DFT results

At the HSE06 level, Mg2Ti3O8 (space group P4_332) shows a calculated minimum direct band gap of 5.34 eV, a density of 3.57 g/cc and a formation energy with respect to competing phases of 30 meV per atom.
According to HSE06, CuAlGeSiP4 (space group Pc) has a calculated minimum direct band gap of 1.76 eV and a calculated Eg (with SOC) of 1.32 eV.
According to HSE06, Ti3B8O6N8 (space group P-1) has a calculated minimum direct band gap of 3.77 eV.
At the HSE06 level, Sc2TiO5 (space group Pnma) shows a calculated minimum direct band gap of 4.95 eV, a density of 4.08 g/cc and a formation energy with respect to competing phases of 64 meV per atom.
According to HSE06, YSbBr3 (space group P-3) has a calculated minimum direct band gap of 1.90 eV.
At the HSE06 level, SrCu2(BO3)2 (strontium copper borate) (space group I-42m) shows a calculated minimum direct band gap of 3.97 eV.
At the HSE06 level, Be3AsN (space group R3c) shows a calculated minimum direct band gap of 1.40 eV and a calculated Eg (with SOC) of 1.37 eV.
At the HSE06 level, Pb2GeO4 (lead orthogermanate) (space group P4_2/mbc) shows a calculated minimum direct band gap of 2.97 eV.
At the HSE06 level, LiPaO3 (space group R-3m) shows a calculated minimum direct band gap of 5.04 eV.
According to HSE06, CaTh4(AsO4)6 (space group P1) has a calculated minimum direct band gap of 6.12 eV.
At the HSEsol level, K2Ra2BaO4 (space group R-3m) shows a calculated minimum direct band gap of 3.49 eV, a calculated Eg (with SOC) of 3.19 eV and a density of 6.27 g/cc.
According to HSE06, Y2CrO6 (space group C2/c) has a calculated minimum direct band gap of 3.14 eV.
At the HSE06 level, Li2UW2O10 (space group P-1) shows a calculated minimum direct band gap of 4.63 eV.
According to HSE06, WO3 (space group Cc) has a calculated minimum direct band gap of 4.56 eV. In experiments on WO3 (P21/c), the smallest direct gap is 3.5 eV (direct optical gap, photoelectrochemical).
According to HSE06, SrCa2Pb4S7 (space group C2/m) has a calculated minimum direct band gap of 2.43 eV.
At the HSE06 level, Si (space group I-43m) shows a calculated minimum direct band gap of 2.03 eV. In experiments on Si (phase not stated), the smallest direct gap is 3.4 eV (4.2 K, at the Γ point).
According to r2SCANh, β-Ag2Te (space group P21/c) has a calculated minimum direct band gap of 0.22 eV, a density of 8.23 g/cc and a formation energy with respect to competing phases of 7 meV per atom. When it is measured, the density is 8.318 g/cm³ (artificial material, specific gravity).
According to HSE06, ThFe2P2 (space group Pnma) has a calculated minimum direct band gap of 0.96 eV and a calculated Eg (with SOC) of 0.87 eV.
At the HSE06 level, Zn8B12O25 (space group Cm) shows a calculated minimum direct band gap of 3.93 eV.
According to HSE06, Sr2CaONF (space group Imm2) has a calculated minimum direct band gap of 2.64 eV and a calculated Eg (with SOC) of 2.61 eV.
At the HSE06 level, Gd2V2O2Se3 (space group P3m1) shows a calculated minimum direct band gap of 2.73 eV and a calculated Eg (with SOC) of 2.56 eV.
According to HSE06, In4Ga4(TeO6)3(AsO4)2 (space group R-3) has a calculated minimum direct band gap of 1.55 eV and a calculated Eg (with SOC) of 1.34 eV.
According to HSE06, rhombohedral lanthanum iron oxide has a calculated minimum direct band gap of 3.73 eV, a density of 6.69 g/cc and a formation energy with respect to competing phases of 8 meV per atom. Measurements on LaFeO3 (orthorhombic perovskite, Pbnm setting, Pnma) find a density of 6.656 g/cm³ (X-ray density).
According to r2SCANh, YCd2AsSe2 (space group P-3m1) has a calculated minimum direct band gap of 0.83 eV, a density of 5.45 g/cc and a formation energy with respect to competing phases of 27 meV per atom.
At the HSE06 level, NaBa3SrSiS4 (space group I-4) shows a calculated minimum direct band gap of 2.14 eV and a calculated Eg (with SOC) of 2.06 eV.
At the HSE06 level, Li2PoO4 (space group P4_122) shows a calculated minimum direct band gap of 2.59 eV.
At the HSE06 level, ZnMoN2 (space group R3m) shows a calculated minimum direct band gap of 2.72 eV and a calculated Eg (with SOC) of 1.10 eV.
According to HSE06, Al7IrW12O48 (space group P1) has a calculated minimum direct band gap of 1.70 eV.
At the r2SCAN+rVV10 level, KCdBrCl2 (space group Pnma) (no spin) shows a calculated minimum direct band gap of 2.86 eV.
According to HSE06, TlInP2 (space group I-42d) has a calculated minimum direct band gap of 0.48 eV and a calculated Eg (with SOC) of 0.44 eV.
At the HSE06 level, HgAl2TeSe3 (space group P1) shows a calculated minimum direct band gap of 2.18 eV and a calculated Eg (with SOC) of 2.04 eV.
At the r2SCANh level, RuGe20Te2 (space group P-3m1) shows a calculated minimum direct band gap of 0.44 eV, a density of 5.66 g/cc and a formation energy with respect to competing phases of 37 meV per atom.